## Ca1 Ga2 Ni1 (space group Cmcm), (110) surface plane, 7.4 Å thick film
HSE06 results
calculated VBM–CBM gap: 0.0 eV

## La2 P1 Pd6, (0001) slab, film thickness ~11 Å, plane indexed on the ordered lattice, Ni replacing the outermost Pd atoms
TASK results
calculated VBM–CBM gap: 0.0 eV